Computed values

Compound; Symmetry; Method; Cell volume per atom [Å3/atom]
monoclinic Cd2K2SSe2; C2/m, monoclinic; SevenNet-l3i5 (machine-learned potential); 31.4